First-principles data

amorphous InGaZnO4 (cooled at 3 K/ps), In atom (bonded to 5 O at 2.11 to 2.35 Å), defect-free, quenched sample 1 | HSE06 on r2SCAN geometries (remark: such values missed their lab check, which had only other elements; a learned potential made the glass) | ¹¹⁵In NMR quadrupolar coupling parameter C_Q -212 MHz